DFT results

r2SCAN+rVV10 predicts that triclinic Cu2C4N2H4SI2 [P-1] has an electron m* at 22° relative to [011] of 2.2 m0, an electron m* at 11° relative to [11−1] of 5.6 m0 and an electron m* at 11° relative to [101] of 7.8 m0. DFT (r2SCAN) predicts that monoclinic ZrNa2TeS2 [C2/m] has an electron effective mass at 3° from the a axis of 0.60 m0, an electron mass 3° off the ab-plane normal of 1.5 m0 and a me*[010] of 3.3 m0. r2SCAN+rVV10 predicts that orthorhombic La2Te2S [Ibam] has a me*[010] of 0.32 m0, an electron effective mass along the c axis of 0.36 m0 and an electron effective mass me* along the a direction of 1.0 m0. DFT (r2SCAN) gives tetragonal Cd3Cs4F10 [I4/mmm] a me* in the ab plane of 0.46 m0 and an electron effective mass along the c axis of 0.77 m0.